Simulation summary

Within r²SCAN, Nb$_5$Ge$_4$ (P1) is found to have a bulk modulus of 170 GPa. Ag$_{32}$Pt(SO$_4$)$_8$Te$_7$ (R3) was studied in r2SCANh, where its formation energy equals -0.75 eV/atom. The (110) surface plane of Zn$_{13}$Ga$_2$O$_{16}$ (I4/mmm) was studied in r²SCAN, where its surface energy equals 1.41 J/m2. The (001) surface plane of InGa$_3$Se$_5$ (P1) was studied in r2SCAN+rVV10 (remark: may be polar), where its surface energy equals 0.47 J/m2. Fe$_6$GaSb$_3$ (R3m) was studied in r²SCAN, where its shear modulus equals 51 GPa and its Young's modulus equals 129 GPa. Within r2SCAN+rVV10, the (001) surface plane of RbPt$_3$In$_5$Ga (Pmmn) is found to have a surface energy of 0.14 J/m2. Within the study of a defect (r2SCAN+rVV10, against HSE06's band edges), hydrogen at an interstitial site (H$_\text{i}$) in Ca$_3$SnTe$_4$ (I4/mmm) is found to have a defect's formation energy in mid-gap, under the growth that favours it of 1.77 eV. The (001) surface plane of SrCrO$_3$ (P4/mmm) was studied in r²SCAN, where its surface energy equals 0.95 J/m2. Within r2SCAN+rVV10, Sc$_5$C$_2$N$_2$ (R-3m) (nonmagnetic calculation) is found to have a volume of 14.0 Å³/atom. Within r²SCAN, RbAlTi$_3$O$_8$ (Cm) is found to have an electronic permittivity by r2SCAN of 4.77. Within r²SCAN, LiAgAu$_2$Ti$_2$O$_6$ (C2) is found to have a density of 7.94 g/cm³, an energy above competing phases of -5 meV/atom and a cohesive energy of 5.17 eV/atom. The (0001) surface plane of WSeS (P-3m1) was studied in HSE06, as a correction to r2SCAN+rVV10 (remark: about 0.7 eV more on a face of like energy), where its ionisation energy by HSE06 at the most stable face equals 4.24 eV and its electron affinity by HSE06 equals 3.27 eV. Cs3Al2H3F6 (P63/mmc) was studied in HSE06, where its computed band gap equals 6.25 eV. The (20-25) surface plane of YZrRe$_3$Os (R3m) was studied in r²SCAN, where its surface energy equals 2.65 J/m2. Within PBEsol, the (110) surface of W3NiGa2C (Fd-3m) (no spin) is found to have a surface energy of 2.50 J/m2. Within r²SCAN, Ac$_5$Si$_4$ (Pnma) is found to have a volume of 31.9 Å³/atom. Zr$_2$Be$_{17}$ (R-3m) was studied in r2SCAN+rVV10, where its shear modulus equals 152 GPa and its Young's modulus equals 329 GPa. As measured, Zr2Be17 (R-3m) has a Young's modulus of 310 GPa (266 K). SmGaO3 (R-3c) was studied in r²SCAN, where its density equals 7.92 g/cm³ and its energy above competing phases equals 41 meV/atom. The (112) surface plane of ThOs$_2$P$_2$ (P4/nmm) was studied in r²SCAN, where its work function equals 4.08 eV. Within r²SCAN, the (010) surface of M-YTaO4 (C2/c) is found to have a surface energy of 0.79 J/m2. Ba$_4$CuNiTi$_2$O$_{12}$ (C2/m) was studied in HSE06, where its computed band gap equals 1.69 eV. Within PBEsol, CsInF$_3$ (Fm-3m) is found to have a shear modulus of 12 GPa and a Young's modulus of 32 GPa. Within r2SCAN+rVV10, Na$_3$Nb$_2$O$_4$ (P-3m1) is found to have a density of 4.71 g/cm³, an energy above competing phases of 84 meV/atom, a cohesive energy of 5.30 eV/atom and a states at Fermi level of 0.04 per eV per atom. AgInZrF8 (Cc) was studied in r²SCAN, where its density equals 5.16 g/cm³, its energy above competing phases equals 27 meV/atom and its cohesive energy equals 4.70 eV/atom.